tetragonal LiCu$_3$Cl$_4$ (I$\bar{4}$2m) by r²SCAN0 → calculated band gap 3.9 eV
monoclinic Ca$_2$MnBr$_6$ (C2/m) by PBEsol+SOC → largest on-site spin moment 4.420 Bohr magnetons, maximum absolute m$_{orb}$ over all atomic sites 0.011 Bohr magnetons
La5Ru2Zn (Fmmm), Ba substituting for La (3-fold site), 1 in 20 by GGA-PBEsol → DOS within ~0.4 eV of E$_F$ 0.940 states/eV per atom
rhombohedral Ag$_2$TcBr$_6$ (R$\bar{3}$), two-dimensional (2D) nanosheet, 2-layer slab by rVV10 → work function 6.0 eV
rhombohedral Nb$_2$Ti$_3$C$_5$ (R$\bar{3}$m), neutral interstitial N (N$_{i}$), pure-element reservoirs, 40-atom supercell by r²SCAN+SOC (remark: doubtful: it includes the strain energy of another functional's geometry) → E$_{form}$ 3.5 eV
orthorhombic CsCaHClF (Pmmm) by HSE → modulus of rigidity (Hill average) 18.07 GPa, Hill-averaged Young's modulus 45.08 GPa, ν$_H$ 0.247, polycrystalline longitudinal sound velocity 4.159 km/s, speed of sound (shear waves, polycrystal) 2.410 km/s, Debye temperature from elastic constants 274.6 K
Y2Pt4InAl, (10-10) film, about 8 Å thick, with Ag for the outermost Pt by HISS → work function 3.5 eV
orthorhombic Sc$_2$HfZr$_3$Al$_6$ (Imm2) by PET-OMAD-S (machine-learned potential) → volume per atom 19 Å^3/atom
orthorhombic In$_6$P$_2$As$_3$Sb (Pmm2) by r²SCAN → formation energy per atom -0.3 eV atom⁻¹
CaPd$_4$In$_2$, thin (100)-oriented layer, thickness: approx. 12 Å, indexing: ordered cell by HSEsol → calculated band gap 0.0 eV
MgCd4Se5, (010) film, about 9 Å thick ({110} on the underlying cubic axes) by HSE → EA 3.9 eV
monoclinic Zr$_2$NiCu(010) surface (P2$_1$/m), 4.1 Å thin film by mBEEF → DOS within ~0.2 eV of E$_F$ 0.790 states/eV per atom